Computed values

At the r2SCAN+rVV10 level, monoclinic Cs4HBr2F (space group P2/m) shows an electron band mass of 0.67 m₀. At the r2SCAN+rVV10 level, monoclinic C10H8N4O3S (space group P21) shows an electron band mass of 5.90 m₀. At the r2SCAN+rVV10 level, tetragonal CsLiMgS2 (space group I-4m2) shows an electron band mass of 0.47 m₀. At the r2SCAN+U+rVV10 level, monoclinic Rb2MoI2Br4 (space group C2/m) shows an electron band mass of 1.70 m₀.